First-principles data

r2SCAN+D3(BJ) run on MoS4SeTe3W3 [Pm] finished: mean nearest-neighbour (NN) distance of selenium for a coordination number of 3 = 2.529 angstrom, mean nearest-neighbour (NN) distance of tellurium for a coordination number of 3 = 2.706 angstrom
rev-vdW-DF2 run on Ge4S2SeTe [Cm] finished: mean nearest-neighbour (NN) distance of selenium for a coordination number of 3 = 2.604 angstrom, mean nearest-neighbour (NN) distance of tellurium for a coordination number of 3 = 2.768 angstrom
PBE+D3(BJ) run on MoSe8W3 [Pm] finished: mean nearest-neighbour (NN) distance of selenium for a coordination number of 3 = 2.567 angstrom
rev-vdW-DF2 run on PbSSe2Zr [Cm] finished: mean nearest-neighbour (NN) distance of selenium for a coordination number of 3 = 2.759 angstrom
r2SCAN+D3(BJ) run on GaSSb3Se3Te2 [Cm] finished: mean nearest-neighbour (NN) distance of selenium for a coordination number of 3 = 2.794 angstrom, mean nearest-neighbour (NN) distance of sulfur for a coordination number of 3 = 2.646 angstrom
r2SCAN meta-GGA run on CdIn2S2Se2 [C2] finished: mean nearest-neighbour (NN) distance of selenium for a coordination number of 3 = 2.620 angstrom, mean nearest-neighbour (NN) distance of sulfur for a coordination number of 3 = 2.513 angstrom
PBE+D3(BJ) run on Bi2Sb2SSe5 [C2/m] finished: mean nearest-neighbour (NN) distance of selenium for a coordination number of 3 = 2.860 angstrom
DFT (PBEsol) run on HgSSe3SnZn [P1] finished: mean nearest-neighbour (NN) distance of selenium for a coordination number of 3 = 2.553 angstrom
rev-vdW-DF2 run on Mo4S3Se5 [Pm] finished: mean nearest-neighbour (NN) distance of selenium for a coordination number of 3 = 2.536 angstrom
DFT (PBEsol) run on BaSeO3 [P21/m] finished: mean nearest-neighbour (NN) distance of selenium for a coordination number of 3 = 1.719 angstrom
PBE+D3(BJ) run on Bi4S5Se [Pm] finished: mean nearest-neighbour (NN) distance of selenium for a coordination number of 3 = 2.843 angstrom, mean nearest-neighbour (NN) distance of sulfur for a coordination number of 3 = 2.826 angstrom
DFT (PBEsol) run on In2SSe [Pmn21] finished: mean nearest-neighbour (NN) distance of selenium for a coordination number of 3 = 2.670 angstrom